Computed values

| Crystal | System | Theory | Remark | Barrier to hop into a neighbouring Ta vacancy [eV] |
|---|---|---|---|---|
| substitutional Mo on the Ta site in amorphous Ru37Ta37N26 | mean over sites | RPBE on r2SCAN geometries | not checked against measurements; a learned potential made the glass; only 2 sites gave a value; sites were chosen for an easy hop of the host's atom | 1.55 |
| Cu on Ta's site in amorphous Ta2N | mean over sites | RPBE on r2SCAN geometries | not checked against measurements; a learned potential made the glass; only 1 site gave a value; sites were chosen for an easy hop of the host's atom | 0.24 |